DFT results

formula & space group & functional & remark & calculated bandgap energy [eV] \\
\hline
SrPrCuSe$_{2}$S & Cmcm & DFT-HSE06 & 4f levels left out & 1.8 \\
K$_{3}$S$_{6}$UY$_{2}$ & C2/m & DFT-HSE06 & - & 1.0 \\
Nd$_{2}$Mo$_{4}$O$_{15}$ & P$\bar{1}$ & DFT-HSE06 & 4f levels left out & 4.5 \\
LiMnRuO$_{6}$ & C2 & DFT-HSE06 & - & 1.6 \\
FrRb$_{7}$O$_{3}$ & P3m1 & DFT-HSE06 & - & 0.0 \\
Sn3Bi2Sb6 & R-3m & DFT-HSE06 & - & 0.0 \\
Nb$_{3}$Rh$_{2}$Pt$_{3}$ & Pmmm & DFT-r2SCAN & - & 0.0 \\
RbNa$_{3}$Cu$_{2}$P$_{2}$ & Pm & DFT-HSE06 & - & 1.2 \\